First-principles data

crystal  symmetry  case  method  remark  defect formation energy at the valence band maximum (q = +2) [eV]  defect formation energy at the valence band maximum (q = +1) [eV]  defect formation energy at the valence band maximum (q = 0) [eV]
Sc2Se3  C2/m  Se vacancy, site 4i at 0.26 0 0.75, in the growth that favours it most  r2SCAN with HSE06 band edges  further charges may be stable  -0.54  0.81  2.20